Simulation summary

crystal  symmetry  system  method  remark  result
Sn5La2  P2/m  neutral nitrogen in an interstitial position (N_i), calculated in a cell of 28 atoms  DFT-r2SCAN  -  DOS near E_F (about ±0.4 eV) 0.474 states/eV per atom
TiMnTe4  P-3m1  neutral Ti-on-Te antisite (next to 3 Mn), 24-atom cell  DFT-r2SCAN  doubtful  DOS near E_F (about ±0.4 eV) 0.445 states/eV per atom; near-E_F spin polarization 27.98 %; net spin magnetisation per cell 11.85 μ_B; maximum atom-resolved spin moment 3.713 μ_B
Zr8C5N3  R-3m  substitutional phosphorus impurity at the carbon site (PC) (site 1 of 3), x_P = 20%  LDA+SOC  -  DOS near E_F (about ±0.4 eV) 0.280 states/eV per atom
D022 TiAl3  I4/mmm  Pb substituting for Al (site 1 of 2), 1 in 27  DFT-r2SCAN  -  DOS near E_F (about ±0.4 eV) 0.402 states/eV per atom
NiCuSn6  R-3  -  rVV10  -  DOS near E_F (about ±0.4 eV) 0.457 states/eV per atom
Nb3Mo4  R3m  neutral Nb vacancy (site 2 of 3), 28-atom cell  MS-B86bl  -  DOS near E_F (about ±0.4 eV) 0.690 states/eV per atom
Ru5Si3  Pbam  substitutional bismuth impurity at the ruthenium site (BiRu) (next to 8 Ru and 6 Si), sublattice concentration 1/20  SCAN  -  DOS near E_F (about ±0.4 eV) 0.552 states/eV per atom
Ga6CuPd5  C2/m  neutral vacancy on the palladium sublattice (VPd) (site 2 of 3), calculated in a cell of 36 atoms  DFT-PBEsol  -  DOS near E_F (about ±0.4 eV) 0.296 states/eV per atom